Computed values

At the PBEsol level, rhombohedral GaAlBiScO6 in R3 shows an elastic constant C33 of 218.5 GPa, an elastic constant C44 of 72.08 GPa, a highest zone-centre vibration of the computed cell of 686.0 cm⁻¹, an energy of mixing from ScBiAl2O6 and ScBiGa2O6 in the R3 structure of 8.599 meV/atom, a Poisson's ratio (Hill average) of 0.291 and a longitudinal speed of sound in a polycrystal of 6.223 km/s. According to revPBE, a (0001)-oriented α-Ga2O3 surface in R-3c (4.5 Å thick) (remark: doubtful: it includes the strain energy of another functional's geometry) has a surface energy of 1.18 J/m². According to r²SCAN, KFeSe2 in C2 has a lattice constant a of 7.364 Å, a lattice constant b of 11.78 Å and a lattice constant c of 5.665 Å. According to LDA, GeLuScTiO6 in R3 has a lattice constant a of 5.237 Å and a lattice constant c of 15.01 Å.